Calculated properties

Crystal  Space group  Case  Method  Remark  Result
B4N3P  Pm  -  PBEsol on HSE06 bands + spin-orbit coupling  -  hole mobility at room temperature averaged over x, y and z 628.6 cm² V⁻¹ s⁻¹
tetragonal ordered Ga0.75Al0.25N  #121  -4.5% uniaxial strain along [001]  PBEsol on HSE06 bands + spin-orbit coupling  doubtful  hole mobility at room temperature averaged over x, y and z 101.7 cm² V⁻¹ s⁻¹; μp (∥ stress, 300 K) 150.8 cm² V⁻¹ s⁻¹; μp (⊥ stress, avg., 300 K) 77.16 cm² V⁻¹ s⁻¹
MoN2  P63/mmc  at 2.5 GPa  PBEsol on HSE06 bands + spin-orbit coupling  -  hole mobility at room temperature averaged over x, y and z 6133 cm² V⁻¹ s⁻¹; 300 K ab-plane hole mobility μh 6088 cm² V⁻¹ s⁻¹; hole mobility along the c axis at room temperature 6224 cm² V⁻¹ s⁻¹